{"formula": "rhombohedral ZrSiC2", "sg": "R3m", "case": "+0.75% uniaxial strain along [0001]", "xc": "HSE06@PBE", "calculated band gap [eV]": 1.8}
{"formula": "InGa2AlO6", "sg": "R3", "case": "R3 order with 46% unlike pairs", "xc": "MACE-MPA-0 (machine-learned potential)", "formation energy [eV/atom]": -2.2}